Computed values

We ran r2SCAN + a Boltzmann size-effect model on hexagonal close-packed elemental lead ((11-20)-oriented single crystal, current in the (11-20) plane at 90° to [0001], completely diffuse boundary scattering at the surfaces) (remark: the phonons aren't converged; the lattice has imaginary phonons at 295 K in one or more functionals) and found that its 295 K resistivity of a 5 nm-thick film is 35.2 uOhm cm, its 295 K resistivity of a 10 nm-thick film is 31.4 uOhm cm and its 295 K resistivity of a 20 nm-thick film is 29.4 uOhm cm.

When the gas-phase abstraction Mo(N(CH3)2)4 + OH → Mo(CH3NCH2)(N(CH3)2)3 + H2O is calculated with ωB97X-D3(BJ), the ΔS_rxn at 298 K and 1 bar is 13.0 J/(mol K) and the vibrational zero-point term in ΔrH is 4.5 kJ mol⁻¹.

When gaseous SbI2 (name: antimony diiodide) is calculated with B2GP-PLYP-D3(BJ)//ωB97X-D3(BJ) (remark: not checked against measurements; a ground state's spin is unsure; probably a little low, as the bonds to iodine come out too short), the anion VDE is 3.34 eV.

We ran rev-vdW-DF2 on Si3H8 adsorbed on the Si-terminated (112) surface of tetragonal WSi2 and found that its adsorbate Si–H bond length is 1.50 angstrom and its Si–Si bond length in the adsorbate is 2.35 angstrom.

When Ta in an interstitial position in fluorite calcium difluoride (at the chemical-potential limit giving the lowest formation energy, Δμ(Ta) = 0 eV (elemental reference)) is calculated with r2SCAN with HSE06 band edges (remark: a lower state may be missing; not checked against measurements), the E_f(q = +1, EF = E_VBM) is 1.50 eV, the E_f(q = 0, EF = E_VBM) is 9.84 eV and the E_f(q = -1, EF = E_VBM) is 18.25 eV.

When gaseous Hf(NCO)3⁺ (singlet, cation of: tris(isocyanato)hafnium) is calculated with ωB97X-D3(BJ), the net Hirshfeld charge on the Hf atom is 1.31 e and the Hirshfeld charge on each isocyanato ligand is -0.10 e.

We ran r2SCAN-D4/SMD//B3LYP-D4 on hydrolysis of Si(OSiH3)F2–OSiH3 (a cluster mimicking SiO2) at the Si–O bond promoted by HF(aq) (3 extra explicit H2O, [etchant] = 1 M, associative pathway) (remark: this method missed its lab check; in ωB97M-V/SMD it lies below a neighboring minimum, so is no barrier from that side) and found that its relative Gibbs energy of the third transition state (hydrogen transfer, 25 °C, separated reactants = 0) is 50.2 kJ mol⁻¹.

We ran r²SCAN on a near-interface N dangling bond with three Ga back bonds for SiO2 on polar-oriented GaN (0.9 Å into the GaN from interface 2, the N face, (000-1), of GaN against SiO2, total charge +1, reaction: N-H + H on an anion → bare N + H2) (remark: one path at one site in one model; the reactants have a lower arrangement; not checked against measurements) and found that its initial-state energy relative to an isolated neutral dangling bond, gas-phase H2 and a hole at the valence-band maximum of GaN is -4.41 eV.

When an ordered monolayer of the thiol C12H23F3S (R-SH → RS* + ½ H2, R = 12,12,12-trifluorododecyl) on bare Cu(100) substrate is calculated with rev-vdW-DF2 (remark: not checked against measurements; without the metal adatoms that real thiolates bind; a small difference, which magnifies errors), the ΔE per added molecule (3.16 → 3.94 molecules/nm², ΔE < 0 favorable) is -2.6 eV and the ΔE per added molecule (3.94 → 4.51 molecules/nm², ΔE < 0 favorable) is -1.9 eV.

When the aqueous SiF3-OSi(OH)F2 + F⁻ reaction (Si–O cleavage, SiO2 cluster model) (3 extra explicit H2O, [etchant] = 1 M, associative pathway) is calculated with ωB97M-V/SMD//B3LYP-D4 (remark: this method missed its lab check), the electronic energy of the pre-reaction complex with respect to the separated reactants is -64.9 kJ mol⁻¹, the electronic energy of the first intermediate (adduct) relative to the separated reactants is -114.0 kJ mol⁻¹, the electronic energy of the second transition state relative to the separated reactants (Si-F forms and H transfer) is -83.1 kJ/mol, the electronic energy ΔE of intermediate 2 (adduct) referenced to the free reactants is -92.6 kJ mol⁻¹, the ΔEel of the H-transfer transition state TS3 vs. separated reactants is -100.7 kJ mol⁻¹ and the ΔE(IM3, adduct) relative to separated reactants is -106.7 kJ mol⁻¹.

We ran r²SCAN on an H atom (neighbours In at 1.85 Å (which has 5 O), Zn at 1.90 Å (4 O); nearest O at 2.62 and 2.69 Å) at an O vacancy holding one H (charge -1; as H on metal; the missing O was bonded to 3 In and 1 Zn; nearest metals In at 1.7 Å, Zn at 2.1 Å, In at 2.5 Å, In at 2.6 Å and In at 3.4 Å) in amorphous In-Ga-Zn-O (In:Ga:Zn = 5:1:3) (remark: such values missed their lab check, which had only other elements; a learned potential made the glass; it may ionize in a larger cell; metals trap two of the electrons, and in HSE06 such forms are almost never as stable as charge +1) and found that its C_Q(²H) is 0.035 MHz and its electric field gradient asymmetry parameter is 0.65.

We ran rev-vdW-DF2 on the transition state of boron in-diffusion at the (110) surface of molybdenum (B coverage 1.8 atoms/nm², between the most stable surface site and the most stable subsurface site up to 2.15 Å deep) and found that its greatest distance moved by a host atom is 1.32 angstrom and its lattice distortion energy of the host is 2.50 eV.

When the Ruddlesden-Popper form of Ba3Zr2O7 ((001) film at 0% biaxial strain, space group Cmcm, the ideal Ruddlesden-Popper cell's axes a ≤ b, single domain at 0 K and fixed strain) is calculated with GGA-PBEsol (remark: not checked against measurements; functionals give different space groups), the ⟨εs⟩ is 43.8, the static dielectric constant εs normal to the film plane is 25.7, the static relative permittivity along the a axis is 52.9, the static permittivity εb is 52.9 and the static permittivity εc is 25.7.

We ran transition-state theory on ωB97M-V//r2SCAN+rVV10 on the reaction O-H* + SiMe3(NEt2) → O-SiMe3* + HNEt2 (SiMe3(NEt2) = (diethylamino)trimethylsilane) on amorphous Al2O3 with 7.2 OH per nm² (1.11 nm² cell, gas at 10 Pa) (remark: r2SCAN+rVV10 missed its lab check on sticking probabilities; one patch of a glass that a learned potential made; the slab has a lower form) and found that its activation energy of the reaction from the adsorbed state, from the local Arrhenius slope at 250 °C is 0.92 eV, its lg(k/s⁻¹) for the reaction starting from the adsorbed state, 250 °C is 2.2, its log10 of the rate constant of the reverse reaction in s⁻¹ at 250 °C is -2.1 and its log10 of the reactive sticking coefficient at 250 °C is -6.9.

When a 5-layer stack of MoS2 in AbA CaC BcB CbC BaB stacking (sites lettered from the bottom, anions in capitals) is calculated with rev-vdW-DF2 with spin-orbit coupling (remark: not checked against measurements), the energy of the valence band top at the Gamma point measured from the vacuum level above is -5.554 eV, the VBM weight on layer 1 from the bottom is 16 %, the VBM weight on layer 2 from the bottom is 43 %, the VBM weight on layer 3 from the bottom is 28 %, the VBM weight on layer 4 from the bottom is 11 % and the VBM weight on layer 5 from the bottom is 2 %.

We ran PBEsol ΔSCF on r2SCAN+rVV10 geometries on an O atom (in C4H10AlO4; bonded to C and O; accepting an H bond from O) of the adsorbed product of the step O-AlMe(OiPr)* + O3 → O-Al(OiPr)(OOOMe)* (earlier: AlMe2(OiPr) monomer binds at O-H and loses Me as CH4) on SiO2(101) (α-cristobalite, single SiOH: 4.9 nm⁻²) (surface coverage 0.61 nm⁻²) (remark: not checked against measurements; the product may have lower forms; less sure, as electrons probably drifted into a level that the hole pulls down) and found that its ΔEB(O 1s) relative to O-bound O in O3 gas is -2.07 eV.

When the aqueous conversion of [Ti(C3H4O3)(OH)2(H2O)2] (distorted octahedral, singlet, ligand bound by 1 alcohol O and 1 carboxyl O) to [Ti(C3H5O3)(OH)3] (trigonal bipyramidal, singlet, ligand bound by 1 alcohol OH and 1 carboxyl O, protonated at coordinated alcohol O) (balanced by liquid water; ligand, in any protonation state: L-lactate) is calculated with PBE0-D3(BJ)/SMD//B3LYP-D4 with no outer waters (remark: not checked against measurements), the standard Gibbs energy change (ΔG°, 25 °C) is 6.0 kJ mol⁻¹.

When the aqueous oxidation of the Ge-Si bond of Ge(SiH3)2F-SiH3 (a cluster model of SiGe) by H2O2 (3 further explicit waters, etchant at 1 mol/L, multistep oxidation) is calculated with ωB97M-V/SMD//B3LYP-D4 (remark: this method missed its lab check; ωB97M-V's barriers for Ge and SiGe are far above those from measured etch rates), the ΔG‡(25 °C, largest rise from reactants or any earlier minimum) is 102.9 kJ mol⁻¹, the per-bond log10 TST rate (rate in s⁻¹) for 1 M etchant at T = 25 °C is -5.2 and the log10 of the dilute-limit bimolecular TST rate constant per bond in M⁻¹ s⁻¹ at 25 °C is -5.2.

When HNMe2 adsorbed on bare amorphous InGaZnO4 (intact molecule, surface coverage 0.86 nm^-2) is calculated with HSE06-D3//r2SCAN+rVV10 (remark: not checked against measurements; one small patch, and a learned potential made the glass), the Ead (negative values indicate attraction to the surface) is -1.88 eV.

When a perovskite (BaTiO3)_8 cell with 2 H inserted interstitially and 1 of the Ba sites left empty (lowest-energy config. found, stress = 0, SG P1, pseudocubic a ≤ b ≤ c, single domain, 0 K, const. strain) is calculated with r2SCAN+rVV10 with PBEsol's Born charges and ε∞ (remark: this method missed its lab check; the cell is polar, so this may be a frozen ferroelectric's response), the lowest principal static dielectric constant is 24.3, the middle principal value of the diagonalised static permittivity tensor is 32.5 and the static dielectric constant κ along the highest-permittivity principal axis is 107.

When an O atom (bonded to 3 Hf at 1.98 to 2.15 Å; 4.3 Å into the amorphous HfO2 from the SiO2/HfO2 interface nearest the channel's upper face) in a stack of (110) silicon with HfO2 over an interlayer of SiO2 is calculated with PBEsol ΔSCF on HSE06 geometries (remark: atoms' shifts narrowly missed their lab check; one small model of the interface; includes this model's interface dipole), the ΔEB(O 1s) relative to the average inside the amorphous SiO2 on the upper channel face is -2.04 eV, the O 1s core-level shift in the initial-state approximation, relative to the average for atoms inside the amorphous SiO2 covering the top face of the channel is -0.88 eV and the final-state contribution to the O 1s core-level shift relative to the mean line inside the amorphous SiO2 on the upper face of the channel is -1.16 eV.

We ran r²SCAN on polar orthorhombic (Pca21) ZrO2 with Ti on 12.5% of the cation sites (stress-free, one Zr28Ti4O64 SQS, monodomain, 1 = long axis, 3 = polarization direction with fluorite as the nonpolar reference) (remark: not checked against measurements) and found that its d33,f piezo coefficient of a clamped thin film (c-axis direction) is -7.67 pm/V.

We ran LDA on r2SCAN+rVV10 geometries on an m-ZrO2 (111) slab in vacuum (P21/c, 5 cation layers) (1 H2O adsorbed on each surface per 49 Å² cell) (remark: not checked against measurements) and found that its ΔE vs. bulk m-phase (P21/c) and free H2O at 0 K is 270.4 meV per cation.

When the gas-phase dissociation GaCl(NH3)⁻ (in loosely held pieces) → Ga(NH3)⁻ (as loosely held pieces) + Cl is calculated with ωB97M-V//ωB97X-D3(BJ) (remark: not checked against measurements; the ion is at best metastable; a dipole-bound anion wouldn't show in this basis), the fragmentation energy at 0 K is 4.76 eV.